Calculated properties

- GaSb(100)/InAs(100) stack, fit 3: r2SCAN+rVV10 valence-band offset (GaSb minus InAs) 0.61 eV; vs experimental value: the interface of GaSb with InAs: valence band offset 0.51 eV (in size, (100) face, InAs grown on GaSb at about 500 C, optical)
- ZrTe2 contact to ML GaTe: r2SCAN+rVV10 Wad (unrelaxed) 0.256 J/m2, vertical distance between the monolayer and the surface 3.532 Å, WF of the contact 5.036 eV, vacuum level change (sheet-covered minus bare surface) -0.167 eV